Calculated properties

bare Ru(0001), reaction HfCl4 → HfCl3* + Cl* at a full inhibitor layer of pyridine (bound by pyridine → pyridine*; 2.5 per nm²), less one molecule per cell,, 1.57 nm² cell by r2SCAN+rVV10 (remark: an unconfirmed saddle; the inhibitors move aside, over an unknown barrier) → reacting Hf···Cl separation at the transition state 3.01 Å, reacting Hf···Ru separation at the transition state 2.84 Å, reacting Cl···Ru separation at the transition state 2.98 Å
Al-terminated D023 Al3Zr(101) with a flat, clean surface, cut with its top layer 0.49 Å above the next (Al) layer, termination variant 2, primitive surface cell by DFT-r2SCAN → change in the topmost interlayer distance, relative to its unrelaxed value -5.5 %
gas-phase dissociative ionization e⁻ + InMe2(NHMe) → InMe(NHMe)⁺ + CH3 + 2 e⁻ by B2GP-PLYP-D3(BJ)//ωB97X-D3(BJ) (remark: not checked against measurements) → thermodynamic threshold energy at 0 K 8.75 eV
diamond (carbon), divacancy (V<sub>C</sub>–V<sub>C</sub>), charge +1, spin 1/2, about Cs symmetry, nucleus: C with 4 C at 1.54 to 1.57 Å, 2.44 Å from the atom with the most spin, mean of 2 alike by DFT-HSE06 (remark: may be spin-contaminated) → A<sub>iso</sub>(¹³C) 20.7 MHz, anisotropic ¹³C HFC A<sub>aniso</sub> (A∥ = A<sub>iso</sub> + 2A_aniso) 2.91 MHz, site spin magnetisation (Voronoi-cell integration) 0.023 electrons, s-orbital spin population in the atom's PAW sphere 0.003 electrons, net p-electron spin within the atom's projector augmented-wave sphere 0.014 electrons
wurtzite GaN in which Zn replaces 8.33% of the cations and O replaces 8.33% of the anions, stress-free, one quasi-random Ga44Zn4N44O4 cell by DFT-HSE06 (remark: the same calculation in r2SCAN+rVV10 missed its lab check) → electronic dielectric constant in the basal plane 4.98, ε<sub>zz</sub>^∞ (z ∥ c) 5.12
Na_Mo point defect in suspended monolayer 2H-MoS<sub>2</sub> by r2SCAN+rVV10 (remark: such values missed their lab check) → (1+/0) thermodynamic transition level above the valence band edge 0.04 eV, (1+/0) thermodynamic transition level below the conduction band edge 1.73 eV, (+1/0) transition level referenced to vacuum -6.12 eV, (0/1-) thermodynamic transition level above the valence band edge 0.91 eV, (0/1-) thermodynamic transition level below the conduction band edge 0.86 eV, (0/-1) transition level referenced to vacuum -5.25 eV
(Sc, V) co-doped monoclinic ZrO<sub>2</sub> (P21/c) with 6.25% Sc and 6.25% V on the cation sites, stress-free, one quasi-random Zr28Sc2V2O64 cell by DFT-HSE06 (remark: not checked against measurements) → average high-frequency dielectric constant ε<sub>∞</sub> 4.60
gaseous FeF2 by PBE0-D3(BJ) → dipole moment 0.00 D, highest occupied molecular orbital (HOMO) energy -8.04 eV, theoretical HOMO-LUMO separation 4.74 eV, E<sub>ZPE</sub> 10.0 kJ mol⁻¹, standard-state entropy at 298 K 268 J/(mol K), harmonic ν̃ of the most intense IR band 767 cm⁻¹
4H-SiC (P63mc), O on C's site next to interstitial F, 4H polytype, charge 0, spin 1/2, on the quasi-cubic site of C, about Cs symmetry, nucleus: Si with 4 C at 1.87 to 1.89 Å, 2.73 Å from the atom with the most spin, mean of 2 alike by DFT-HSE06 → site spin magnetisation (Voronoi-cell integration) 0.058 electrons, s-orbital spin population in the atom's PAW sphere 0.001 electrons, net p-electron spin within the atom's projector augmented-wave sphere 0.004 electrons, d-orbital spin population in the atom's PAW sphere 0.013 electrons
interstitial H near the interface of SiO2 on Si(001) under 1.5% biaxial tension, 5.5 Å into the amorphous SiO2 from interface 1, bonded to 1 O at charge +1, bonded to 1 Si at charge -1 by DFT-HSE06 (remark: one site in one model; this method missed its lab check) → isotropic 1H hyperfine splitting constant of the atom bearing the most spin density, in the 0 charge state 1465.5 MHz
gaseous SiH3, name: silyl radical by ωB97M-V without VV10//ωB97X-D3(BJ) → dipole moment 0.11 D
indium gallium zinc oxide (ZnInGaO<sub>4</sub>) (R3m, #160), substitutional Ta impurity at the In site (Ta<sub>In</sub>), ordered model, charge +2, no free-carrier scattering, averaged over directions by r2SCAN + T-matrix and Boltzmann transport (remark: this method missed its lab check on dopants that give free carriers; the defect's scattering is probably a little low; the real, disordered material conducts heat much less well) → critical defect concentration for a 10% drop in κ<sub>L</sub> at 300 K 3.9e+19 per cm³, critical defect concentration for a 50% drop in κ<sub>L</sub> at 300 K 9.7e+20 per cm³
Fe-doped monoclinic ZrO<sub>2</sub> (P21/c) with Fe on 12.5% of cation sites and charge-compensating vacancies on 3.12% of O sites, stress-free, one quasi-random Zr28Fe4O62 cell by DFT-PBEsol → direction-averaged clamped-strain static permittivity 22.5, lowest eigenvalue of the clamped static dielectric tensor 18.7, middle principal static relative permittivity at fixed strain 23.5, ε<sub>max</sub>^S (static, largest principal value) 25.2
bare Ge(100), with buckled dimers (p(2×2)), reaction Hf(NMe2)3* → Hf(NMe2)2* + NMe2* (further dissociation; following Hf(NMe2)4 → Hf(NMe2)3* + NMe2*; the grafted Hf is bonded to three Ge of the surface), 1.28 nm² cell by r2SCAN+rVV10 → zero-point correction to the activation barrier (from an intermediate) -0.02 eV, ΔE<sub>ZPE</sub> of the reaction -0.02 eV
wurtzite AlN (P63mc), vacancy of Al next to a vacancy of N, charge +1, spin 1/2, about C1 symmetry, nucleus: Al with 4 N at 1.86 to 1.89 Å, 1.86 Å from the atom with the most spin by DFT-HSE06 → ²⁷Al nuclear quadrupole coupling constant (NQCC) -3.02 MHz, asymmetry of the EFG tensor 0.29, site spin magnetisation (Voronoi-cell integration) 0.002 electrons, s-orbital spin population in the atom's PAW sphere -0.003 electrons, net p-electron spin within the atom's projector augmented-wave sphere -0.005 electrons, d-orbital spin population in the atom's PAW sphere 0.005 electrons
SiH3(NiPr2) adsorbed on amorphous SiO2 with 4.1 Si-CH3 per nm², coverage 0.69 per nm², intact by ωB97M-V//r2SCAN+rVV10 (remark: not checked against measurements; one small patch, and a learned potential made the glass) → adsorption energy (negative if bound) -0.66 eV
gas-phase ion-pair formation e⁻ + HCl → Cl⁻ + H⁺ + e⁻ by r2SCAN-D4//ωB97X-D3(BJ) (remark: not checked against measurements) → thermodynamic threshold energy at 0 K 14.39 eV
hydroxylated α-Al<sub>2</sub>O<sub>3</sub>(0001) with a bridging OH density of 15.3 nm⁻², band of the antisymmetric Hf-Cl stretch of Cl bonded to Hf (one mode per cell) at the reacting site before the step O-H* + O-HfCl3* → (O)2HfCl2* + HCl (earlier: HfCl4 binds at O-H and loses Cl as HCl), 1.4 nm² cell by DFT-PBEsol (remark: such values missed their lab check in r2SCAN+rVV10; less sure, as it couples to atoms that were held) → harmonic normal-mode frequency 302 cm⁻¹
the reaction Ta(N(CH3)2)5(g) + 4 [Al(CH3)2Cl]2(g) + 2 H2(g) → Al3Ta(s) + Al(CH3)3(g) + 4 Al(CH3)Cl2(g) + 5 CH3NCH2(g) + 9 CH4(g) by optB88-vdW//rev-vdW-DF2 (remark: this method missed its lab check, putting depositions too far uphill) → ΔE<sub>elec</sub> of reaction 6.52 eV, free energy change of the reaction at 200 °C, 1 bar of each gas -2.14 eV, free energy change of the reaction at 300 °C, 1 bar of each gas -3.85 eV, free energy change of the reaction at 400 °C, 1 bar of each gas -5.52 eV
initially bare anatase TiO2(101), after replacing 5.2 O per nm² by S, 1.16 nm² cell by r2SCAN+rVV10 (remark: from a provisional projection) → mean S-Ti ICOHP for added S bonded to 2 Ti -4.32 eV, mean S-Ti bond order (ICOBI) for added S bonded to 2 Ti 1.03
ionizing electron–Rh(PF<sub>3</sub>)<sub>2</sub> collision producing Rh(PF<sub>3</sub>) + PF<sub>3</sub>⁺ + 2e in the gas phase by ωB97M-V//ωB97X-D3(BJ) (remark: not checked against measurements) → thermodynamic threshold energy at 0 K 12.69 eV
(OH + H)/Si(100)-(2×1) with one pair on every dimer and all pairs oriented alike along the row, band of the Si-O stretch of OH bonded to Hf and Si (one mode per cell) at the reacting site after the step O-H* + HfCl4 → O-HfCl3* + HCl, 1.2 nm² cell by r2SCAN+rVV10 (remark: not checked against measurements; this method's intensities are noisy on Si and Ge, and weak ones by twofold or more; the product may have lower forms) → integrated IR absorption intensity per cell, polarised along the surface normal 38 km/mol
fragmentation of surface-bound SiI<sub>2</sub>N(C(CH<sub>3</sub>)(NCH(CH<sub>3</sub>)<sub>2</sub>))(CH(CH<sub>3</sub>)<sub>2</sub>) into the adsorbates N,N'-diisopropylacetamidinate and SiI<sub>2</sub> on the nickel/silicon-terminated (111) face of NiSi, iPr-amd: N,N'-diisopropylacetamidinate by RPBE//rev-vdW-DF2 (remark: not checked against measurements; the surface itself rearranges; a bond is so stretched that an adsorbate may be little more than its pieces) → reaction energy with each species adsorbed separately -0.67 eV
pristine Mo(110), Si atom (in SiH2; bonded to 2 H, and to 4 Mo of the surface) of the adsorbed product of the step SiH2Cl* → SiH2* + Cl* (earlier: SiH2Cl2 dissociates at its bond to Cl), coverage 0.89 per nm² by r2SCAN+rVV10 (remark: the product may have lower forms) → shortest Si–H bond 1.49 Å, longest Si-H bond distance 1.71 Å, shortest Si(adsorbate)–Mo(surface) bond length 2.47 Å, max. Si-Mo bond length (adsorbate-substrate) 2.91 Å, vertical distance above the highest heavy atom of the adsorbate-free surface 1.9 Å
bare silicon (001) wafer surface, 2×1 reconstructed, reaction Ge (adatom) + Si (top layer) → Ge (top layer) + Si (adatom) (an adatom's exchange into the top layer), 2.36 nm² cell by transition-state theory on rev-vdW-DF2//r2SCAN+rVV10 (remark: not checked against measurements; a bare dimer is flat rather than buckled in some state; a structure isn't fully relaxed; its electronic state is in doubt; the path was followed in a higher electronic state) → log10 k (k in s⁻¹) at 400 °C 3.6, log10 k (k in s⁻¹) at 600 °C 5.7, log10 k (k in s⁻¹) at 800 °C 7.0, log10 k (k in s⁻¹) at 1000 °C 7.9
tungsten disilicide (WSi<sub>2</sub>) (I4/mmm, #139), randomly located carbon interstitial defects (C_i), 3.2 per 100 lattice sites, atoms at rest, averaged over directions by LDA + Kubo-Greenwood on PBEsol geometries (remark: not checked against measurements; the extrapolation to zero broadening is over 20% unsure; the cells have too few levels near the Fermi level for a sure extrapolation; the host has few or slow carriers, so it may be off severalfold; the interstitials may not be on their most stable site; another site could change it twofold or more) → residual (zero-temperature) resistivity 108 μΩ cm, ρ<sub>res</sub>/c (c = defect concentration) 34 μΩ cm per % of sites
Li at an Ta site in a-Ta<sub>50</sub>Si<sub>20</sub>N<sub>30</sub>, mean over sites by PBEsol on r2SCAN geometries (remark: not checked against measurements; a learned potential made the glass; sites were chosen for an easy hop of the host's atom) → binding energy with an adjacent tantalum vacancy, positive when binding is favorable 0.16 eV
amorphous form of In<sub>2</sub>O<sub>3</sub>, mean spectrum of 8 random O atoms, defect-free, quenched sample 4, 1 eV broadening, energy scale calibrated to ZnO's measured peak by r2SCAN with a full core hole (remark: such values missed their lab check; a learned potential made the glass) → O K-edge absorption onset at a cross section of 0.25 Mb 531.62 eV, intensity-weighted mean energy of the O K-edge absorption (528–548 eV) 538.23 eV, position of the 1st of 2 absorption peaks at the O K edge 533.5 eV, position of the 2nd of 2 oxygen K-edge absorption peaks 538.0 eV
amorphous In-Ga oxide (In:Ga = 3:1), In atom (neighbours O at 2.12, 2.16, 2.19, 2.24, 2.25 and 2.27 Å; nearest metal Ga at 3.29 Å; 4.89 Å from the defect) at an O vacancy (charge +1; the missing O was bonded to 2 In and 2 Ga; nearest metals Ga at 1.8 Å, Ga at 2.2 Å, In at 2.5 Å, In at 2.6 Å and In at 3.6 Å) by HSE06 on r2SCAN geometries (remark: not checked against measurements; a learned potential made the glass; it may ionize in a larger cell; this method's Ga and In couplings were 30 to 70% too small in two measured radicals; the isotropic part lacks core polarization; this form is never the stable one in HSE06) → isotropic hyperfine parameter a for In-115 116 MHz, ¹¹⁵In hyperfine interaction along the principal axis of weakest coupling 114 MHz, ¹¹⁵In A-tensor principal value (middle by absolute value) 114 MHz, ¹¹⁵In A-tensor principal value (largest by absolute value) 121 MHz
pristine Ta(110), ordered monolayer of the carboxylic acid C19H38O2 (R-COOH → RCOO* + ½ H2, R = octadecyl) by optB88-vdW on rev-vdW-DF2 geometries (remark: this kind of calculation missed its lab check; at one density or more, a carboxylate has bent over, and binds through its carbon too) → most stable coverage by energy per molecule (among 3.72, 4.35 and 5.21) 4.35 molecules/nm²
rearranged hydroxylated hexagonal La<sub>2</sub>O<sub>3</sub>(0001) surface with OH groups, after substitution of Cl for 10.0 OH per nm², removal of one surface atom as LaCl3(g), 1.20 nm² cell by rev-vdW-DF2//r2SCAN+rVV10 (remark: not checked against measurements; a rebuilt layer, which a real surface needn't reach; an upper bound) → energy required for removal at the least strongly held site found, any ligands being taken from the surface 4.75 eV
bare Cu(111) vs. a-SiO<sub>2</sub> (4.1 OH/nm²), initial uptake of Hf(NO3)4 after the inhibitor aniline (100 Pa; a full layer wherever it stays), precursor at 10 Pa by transition-state theory on rev-vdW-DF2//r2SCAN+rVV10 (no better than guessing on published processes) (remark: this method missed its lab check on sticking probabilities; first steps on ideal surfaces, not a film's selectivity; one patch of a glass that a learned potential made; the slab has a lower form; this approach missed its lab check on selectivity; uptake on Cu(111) is rough) → log10(R_Cu(111)/R_SiO<sub>2</sub>) for uptake at 150 °C 4.7, log10(R_Cu(111)/R_SiO<sub>2</sub>) for uptake at 250 °C 5.0, log10(R_Cu(111)/R_SiO<sub>2</sub>) for uptake at 350 °C 5.2